Ag2PbGeTe4 (Ama2) by optB88-vdW -> conduction-band effective mass 0.61 m₀
rutile TiO2 (P42/mnm) by DFT (PBEsol) (remark: doubtful) -> conduction-band effective mass 0.81 m₀; vs measured: TiO2 (anatase, I41/amd): electron mass = 1 m_e (approximate)
Na₂H₆SeSO₁₀ (P1) by DFT (PBEsol) -> conduction-band effective mass 0.87 m₀
cadmium thioaluminate (I4̄), at 4 GPa by PBE+D3(BJ) -> conduction-band effective mass 0.37 m₀
CdMgSn2O6 (R3) by PBE+D3 -> conduction-band effective mass 0.22 m₀
Cs₂Zn₃N₂Se (P6/mmm) by DFT (PBE) -> conduction-band effective mass 0.23 m₀
AgHgAsS3 (Cc), +1% biaxial strain in the (001) plane, other dimensions held by PBE+D3(BJ) -> conduction-band effective mass 0.49 m₀
Sr2HfPbO6 (Pmm2) by DFT (PBEsol) -> conduction-band effective mass 0.27 m₀
tetragonal zirconium oxysulfide, +3% axial strain in the [110] direction by DFT (PBEsol) -> conduction-band effective mass 0.41 m₀
KAuS (Cmcm) by AM05 -> conduction-band effective mass 0.50 m₀
fluorite magnesium fluoride (Fm3̄m) by DFT (PBEsol) -> conduction-band effective mass 0.49 m₀
alpha-silicon nitride, (112̄0) in-plane biaxial strain of -1% by DFT (PBEsol) -> conduction-band effective mass 0.68 m₀; vs measured: Si3N4 (amorphous): electron mass = 0.5 m_e (film, approximate value)